{"compound": "rhombohedral PtCd3Zn", "space_group": "R-3m", "method": "r²SCAN", "heat of formation [eV per atom]": -0.26}
{"compound": "monoclinic Cs3Mn2F9", "space_group": "Cm", "method": "r2SCAN+U+rVV10", "heat of formation [eV per atom]": -2.96}
{"compound": "monoclinic LiNi3AlO5", "space_group": "Cm", "method": "r²SCAN", "cell volume per atom [Å³/atom]": 8.6}
{"compound": "trigonal Li2MnTeO6", "space_group": "P-31c", "method": "r2SCAN+rVV10", "calculated density [g/cc]": 4.80, "formation energy ΔE_cp relative to the most competing phases [meV per atom]": -36, "cohesive energy [eV per atom]": 4.50}
{"compound": "Ru9B7P", "space_group": "Pm", "method": "r²SCAN", "theoretical energy gap [eV]": 0.00}
{"compound": "triclinic Au2Sc3F15", "space_group": "P-1", "method": "r2SCAN+rVV10", "cell volume per atom [Å³/atom]": 17.8}
{"compound": "Li2MgIr", "space_group": "Fm-3m", "method": "GGA-PBE", "heat of formation [eV per atom]": -0.09}
{"compound": "rhombohedral LaAcTi2O6", "space_group": "R32", "method": "r²SCAN", "maximum local magnetic moment [Bohr magnetons]": 0.63, "magnetization [T]": 0.18, "absolute value of the spin polarization at E_F [%]": 99, "energy advantage of parallel spin alignment over the best alternative arrangement [meV per magnetic atom]": 4.3}
{"compound": "rhombohedral K2Ca8O9", "space_group": "R-3m", "method": "r²SCAN", "cell volume per atom [Å³/atom]": 16.3}
{"compound": "monoclinic Fe2SeI4", "space_group": "C2", "method": "r²SCAN", "cell volume per atom [Å³/atom]": 38.5}
{"compound": "monoclinic CoNbO4", "space_group": "C2/m", "method": "r²SCAN", "calculated density [g/cc]": 5.10, "formation energy ΔE_cp relative to the most competing phases [meV per atom]": 38, "cohesive energy [eV per atom]": 5.95}
{"compound": "U3P2Se", "space_group": "C2/m", "method": "r²SCAN", "energy release (−ΔE) for reaction with water ice [eV per molecule]": 3.24}
{"compound": "tetragonal Cs2CuNiO4", "space_group": "P4_2/m", "method": "r2SCAN+U", "theoretical energy gap [eV]": 0.29}
{"compound": "MnZnSi2As4", "space_group": "Pmc21", "method": "r²SCAN", "heat of formation [eV per atom]": -0.23}
{"compound": "orthorhombic Te", "space_group": "Immm", "method": "GGA-PBE", "calculated density [g/cc]": 6.35, "formation energy ΔE_cp relative to the most competing phases [meV per atom]": 85, "cohesive energy [eV per atom]": 2.33, "density of states at the Fermi energy [per eV per atom]": 0.43, "experiment": "Te (P3121): cohesive energy 47 kcal/mol; Te (rhombic (as listed), metallic): density 6.25 g/cm³"}
{"compound": "NaMnS2", "space_group": "I-42d", "method": "r²SCAN", "theoretical smallest direct band-gap energy E_g,dir [eV]": 0.55}